First-principles data

| crystal | case | theory | remark | result |
|---|---|---|---|---|
| tetragonal P4mm PbZr0.5Ti0.5O3(001) slab between two TiN(001) contacts held at the same potential | 16 cation planes thick, ending in (Zr,Ti)O2 below and PbO above, ordered alloy, rock-salt TiN strained to fit the film, abrupt single-domain model, polarized toward the top interface, planes counted from the interface that the polarization points away from | r²SCAN+rVV10 | not checked against measurements; the electrode is strained by up to 5.5% | out-of-plane component of the cation–anion relative polar displacement for cation layer 7 0.36 Å; out-of-plane component of the cation–anion relative polar displacement for cation layer 8 0.49 Å; out-of-plane component of the cation–anion relative polar displacement for cation layer 9 0.36 Å; out-of-plane component of the cation–anion relative polar displacement for cation layer 10 0.49 Å; out-of-plane component of the cation–anion relative polar displacement for cation layer 11 0.36 Å; out-of-plane component of the cation–anion relative polar displacement for cation layer 12 0.49 Å |
| amorphous oxide with a metal composition of In:Ga:Zn = 2:1:1 | nearest metal to an H on metal at an O vacancy holding one H (charge -1; with two electrons trapped on metals) | r²SCAN ΔSCF | not checked against measurements; a learned potential made the glass; without the cell's charged background, about 0.2 eV higher per unit of positive charge; most sites may ionize in a larger cell; some sites include a lasting rearrangement of the glass; most sites are probably less stable than at charge +1 | ΔE_B(Zn 2p) relative to the Zn average in the defect-free film (minimum of 13 Zn sites) -0.48 eV; highest Zn 2p core-level shift among 13 Zn sites, relative to the mean Zn 2p binding energy of the defect-free film 0.42 eV; mean core-level binding-energy shift ΔE_B of Zn 2p (9 sites bonded to 3 O and 1 H, zero at the Zn average of the defect-free film) 0.11 eV; mean core-level binding-energy shift ΔE_B of Zn 2p (4 sites bonded to 4 O and 1 H, zero at the Zn average of the defect-free film) -0.21 eV |
| the reactant complex of the gas-phase silylation MoH2Cp2 + Si2Cl6 → MoH(SiCl3)Cp2 + SiHCl3 | singlet | PBE0-D3(BJ)//ωB97X-D3(BJ) | not checked against measurements | enthalpy relative to the separated reactants at 298 K -20.7 kJ/mol |
| zinc-blende ZnS | point defect Sb_Zn | HSE06 | - | nearest-neighbour distance d_NN of Sb (neighbour: S), charge 0 2.56 Å; magnitude of the Sb displacement from its lattice site for defect charge 0 0.79 Å; nearest-neighbour distance d_NN of Sb (neighbour: S), charge -1 2.59 Å; magnitude of the Sb displacement from its lattice site for defect charge -1 0.93 Å |